Calculated properties

Within GW (G0W0@PBE), ordered Ga0.5Al0.5Sb [P3m1] is found to have a calculated band-gap energy of 0.78 eV. Au5Ba [P6/mmm] was studied in DFT (LDA), where its lowest q = 0 optical phonon frequency ν_opt (minus sign if imaginary) equals 51.60 cm⁻¹.